Computed values

Calculations on RbNaSb2O4 in C2 with r2SCAN yield a CBM effective mass of 0.74 m₀. With r2SCAN, we obtain for Ti2MoZn in Fm-3m a density of states at the Fermi energy of 1.01 per eV per atom. Calculations on Mg4Bi in I4/m with r2SCAN yield a shear elastic modulus of 19.0 GPa, a Young's modulus E of 49.5 GPa, a lateral contraction ratio ν of 0.30, a theoretical density of 4.25 g cm⁻³, a bulk modulus of 41.8 GPa and a universal anisotropic index of 0.25. Calculations on NdPd2Si2 in I4/mmm with r2SCAN (remark: 4f levels left out) yield a calculated energy gap of 0.00 eV.